DFT results

orthorhombic Ti₄AgIn₃ in Fmmm by DFT-PBEsol -> average DOS within approximately ±0.4 eV of the Fermi level 1.024 states/eV per atom
hexagonal Hf₄GaC₃ in P6₃/mmc by DFT (r2SCAN) -> average DOS within approximately ±0.4 eV of the Fermi level 0.178 states/eV per atom